Simulation summary

Fe<sub>3</sub>Zr<sub>2</sub>Ge (space group P6<sub>3</sub>/mmc, no. 194) (uniaxial strain ∥ [0001]: +1%) was studied in GGA-PBE, where its average strain perpendicular to the loading direction equals -0.206 %.

Cr<sub>3</sub>WO<sub>8</sub> (space group Cmmm, no. 65) ((001) biaxial strain, ε = +1.6%) was studied in r²SCAN, where its net magnetization equals 0.67 μ_B/atom.

In experiments on HGaO2 (α, orthorhombic, Pnma), the optical gap is 5.27 eV (direct allowed, sol-gel film on quartz annealed at 300 C, UV-VIS absorption). Within HSE06@PBE, HGaO<sub>2</sub> (space group P2<sub>1</sub>3, no. 198) is found to have a calculated bandgap energy of 3.92 eV.

W<sub>2</sub>Zr<sub>3</sub>Si<sub>3</sub> (space group P6<sub>3</sub>/mcm, no. 193) (+5.4% shear deformation between [11-20] and [1-100]) was studied in GGA-PBEsol, where its average distance from each atom to its closest neighbor equals 2.645 Å, its shortest Si nearest-neighbour distance equals 2.635 Å and its largest Si–ligand distance in the first coordination shell equals 3.091 Å.